compound & system & method & remark & FS energy vs. lone neutral passivated center and H$_{2}$O(g) [eV] \\
\hline
Si(001)/SiO$_{2}$ system & Si dangling bond (backed by three Si, a centre of the Pb family) near the interface, 0.9 Å into the Si from interface 1, total charge 0, reaction: Si-Cl + H2O → Si-OH + HCl & RPBE & one path at one site in one model; the products have a lower arrangement; not checked against measurements & 2.06 \\